Simulation summary

Calculations on Rb2SrHfO4 in P2/c with r2SCAN meta-GGA yield a mass density of 6.08 g/cm3, a signed distance to the hull of all other phases (positive above) of 18 meV/atom and a crystal binding energy relative to isolated atoms of 5.38 eV/atom.